DFT results

- atomic Cl adsorbed on TiN(111), with a full layer of F in the places of the next N, adsorbate loading of 1.08 per nm²: r2SCAN+rVV10 (remark: an idealized termination; a bond of the surface opens) shortest bond from adsorbate Cl to surface Ti 2.47 Å
- TiCl4 adsorbed on bare rutile TiO2(110), coverage 0.87 per nm², intact: r2SCAN+rVV10 (remark: at best metastable, as a reacted form is lower in r2SCAN+rVV10) shortest bond from adsorbate Cl to surface Ti 2.95 Å, largest change in Ti-Cl bond length on adsorption 0.022 Å